Simulation summary

rev-vdW-DF2 run on *CHCHCHCHCH + *O → *CHCHCHCHC + *OH on Ru(0001) (remark: not checked against measurements) finished: reaction energy for separately adsorbed reactants and products = 0.25 eV
RPBE//rev-vdW-DF2 run on MoO(C2H4)F3* → MoOF3* + C2H4* on Mo(110) (remark: this method puts whole depositions too far uphill) finished: reaction energy for separately adsorbed reactants and products = -0.77 eV